Calculated properties

Ba$_{2}$Pt$_{3}$PdGe$_{4}$ (space group P$\bar{4}$m2, No. 115) was studied in r²SCAN, where its density of states within about 0.4 eV of the Fermi level equals 0.512 states/eV per atom. Within LAK, Ga substituting for Au in Rh2AuIn (space group P4/mmm) (25% Ga) is found to have a density of states within about 0.4 eV of the Fermi level of 0.700 states/eV per atom. Within r²SCAN+SOC, a V$_\text{Ta}$ (q = 0) center (site 2 of 2) in ZrTa$_{3}$C$_{4}$ (space group Pmmm, No. 47) (32-site supercell) is found to have a density of states within about 0.4 eV of the Fermi level of 0.240 states/eV per atom. Within HSEsol, a Ti$_\text{Sc}$ center in Sc$_{2}$AgZn (space group P4/mmm, No. 123) (1 of 16 replaced) is found to have a density of states within about 0.4 eV of the Fermi level of 0.516 states/eV per atom, a spin polarisation near the Fermi level of 1.72 %, a net spin moment of the cell of 2.419 μB and a largest spin moment on one atom of 1.515 μB. Within PBEsol, Cd substituting for Bi (8-fold site) in CaRhBi2 (space group P4/nmm) (1 in 16) is found to have a density of states within about 0.4 eV of the Fermi level of 0.576 states/eV per atom. Pt$_{5}$Al (space group Cmmm, No. 65) was studied in r²SCAN, where its density of states within about 0.4 eV of the Fermi level equals 0.684 states/eV per atom. Within HSE06, a V$_\text{Fe}$ (q = 0) center in Sr$_{3}$Fe$_{2}$SnO$_{9}$ (space group P$\bar{3}$, No. 147) (45-site supercell) is found to have a density of states within about 0.4 eV of the Fermi level of 0.074 states/eV per atom, a spin polarisation near the Fermi level of 85.54 %, a net spin moment of the cell of 16 μB and a largest spin moment on one atom of 3.352 μB. Within HISS, a Pt$_\text{Cu}$ center (site 1 of 3) in Ca$_{4}$Cu$_{3}$Al (space group Pmm2, No. 25) (1 of 12 replaced) is found to have a density of states within about 0.4 eV of the Fermi level of 0.501 states/eV per atom. Within PBEsol, CaMgLa$_{4}$Se$_{3}$S$_{3}$ (space group P2/m, No. 10) is found to have a density of states within about 0.4 eV of the Fermi level of 0.383 states/eV per atom and an energy of mixing from CaMgLa4S6 and CaMgLa4Se6 in the P2/m structure of 23.88 meV/atom. A Kr$_\text{i}$ (q = 0) center in Au$_{4}$In (space group C2/m, No. 12) (30-site supercell) was studied in mBEEF, where its density of states within about 0.4 eV of the Fermi level equals 0.254 states/eV per atom. A Nb$_\text{Si}$ center in alpha-iron disilicide (1 of 16 replaced) was studied in AM05, where its density of states within about 0.4 eV of the Fermi level equals 0.489 states/eV per atom. Within r²SCAN, Sc2Co3Pt (space group P63/mmc) is found to have a density of states within about 0.4 eV of the Fermi level of 0.666 states/eV per atom, a spin polarisation near the Fermi level of -34.24 % and a largest spin moment on one atom of 1.507 μB. Within r²SCAN, a Sb$_\text{Ag}$ (q = 0) center in BaPdAgSb$_{2}$ (space group P4/nmm, No. 129) (30-site supercell) is found to have a density of states within about 0.4 eV of the Fermi level of 0.363 states/eV per atom. Within PBEsol, YCu$_{2}$Zn (space group Pnma, No. 62) is found to have a density of states within about 0.4 eV of the Fermi level of 0.511 states/eV per atom, a shear modulus (Hill average) of 35.85 GPa, a Young's modulus (Hill average) of 95.88 GPa, a Poisson's ratio (Hill average) of 0.337, a longitudinal speed of sound in a polycrystal of 4.497 km/s and a transverse speed of sound in a polycrystal of 2.228 km/s. A V$_\text{Ti}$ (q = 0) center in Ti$_{2}$TaSn (space group P4/mmm, No. 123) (32-site supercell) was studied in v2-sregTM, where its density of states within about 0.4 eV of the Fermi level equals 0.897 states/eV per atom. A Ge$_\text{Ga}$ center in Hf$_{4}$AuGaN$_{2}$ (space group P$\bar{6}$m2, No. 187) (1 of 4 replaced) was studied in v2-sregTM, where its density of states within about 0.4 eV of the Fermi level equals 0.357 states/eV per atom.